At the DFT (r2SCAN) level, an In atom (bonded to 6 O; 3.42 Å from the defect) at an O vacancy (charge 0; the missing O was bonded to 1 In, 1 Ga and 1 Zn; nearest metals Ga at 1.5 Å, Zn at 1.8 Å, In at 1.8 Å, In at 3.4 Å and Zn at 3.4 Å) in amorphous InGaZnO4 (cooled at 3 K/ps) (remark: not checked against measurements; a learned potential made the glass; with the core hole its sign may differ) shows an initial-state In 1s binding energy relative to the average for indium in the defect-free film of -0.23 eV and an In 1s BE shift (initial state only, same atom, defective minus pristine) of -0.04 eV.